Computed values

At the DFT-HSE06 level, Zn14AuHf13O42 (P1) shows a volume of 11.6 A^3/atom.
At the DFT-r2SCAN level, Mg15PtTi16O48 (P1) shows a total magnetic moment per atom of 0.00 μB/atom.